Simulation summary

Ta3O7F(010) surface (space group Cmmm), film 5.3 angstroms in thickness by DFT-LDA → E_vac − E_CBM 3.80 eV
Sn2In2Sr3(100) surface (space group Immm), film 11.4 angstroms in thickness by r2SCAN meta-GGA → electronic density of states near the Fermi level (within about 0.2 eV) 0.818 states/eV per atom